First-principles data

When indium(I) selenide (In$_2$Se) (space group I4/mmm) (in the unit cell of Ag$_2$Se) is calculated with PBE+D3(BJ) (remark: doubtful), the DOS within ~0.2 eV of E$_F$ is 0.373 states/eV per atom and the mean Fermi velocity ⟨v$_F$⟩ is 6.284 10⁵ m/s.
When Ba$_2$Ag$_2$CS (space group P$\bar{6}$m2) is calculated with r2SCAN, the cell length a is 4.328 Å, the unit-cell edge length c is 8.835 Å, the mass density is 6.192 g/cm^3 and the average nearest-neighbour interatomic distance is 2.710 Å.
We ran PBEsol on Ga$_5$AlAs$_6$ (space group Cm) (remark: doubtful: the gap is so narrow that the bands may be inverted) and found that its hole effective mass (harmonic mean over directions) is 0.042 mₑ.
We ran PET-MAD-S 1.6 (machine-learned potential) on AlInGa2Sb4 (space group P-4m2) (-1% biaxial strain in the (100) plane) and found that its elastic strain energy is 1.915 meV/atom and its average in-plane stress (σ$_{xx}$ + σ$_{yy}$)/2 (tensile > 0) is -1.003 GPa.
When Ni$_2$AgSn (space group Fm$\bar{3}$m) (uniaxial [111] strain of -1.5%) is calculated with PBEsol, the mean atomic volume is 14.0 Å^3/atom.
When Zn$_2$NCl (space group P3m1) (biaxially strained by -1% in the (0001) plane) is calculated with LDA, the mean atomic volume is 15.4 Å^3/atom.
When NiCo9Al2 (space group P-3m1) (at 2.5 GPa) is calculated with PBEsol, the cell length a is 3.918 Å, the unit-cell edge length c is 9.626 Å, the mass density is 8.347 g/cm^3 and the average nearest-neighbour interatomic distance is 2.375 Å.
When Ti$_3$CrW$_2$N$_6$ (space group P$\bar{6}$) is calculated with PBEsol, the mass density is 8.918 g/cm^3, the average nearest-neighbour interatomic distance is 1.992 Å, the cell length a is 5.003 Å, the unit-cell edge length c is 5.560 Å and the mean distance between the tungsten site and the 6 closest atoms is 2.086 Å.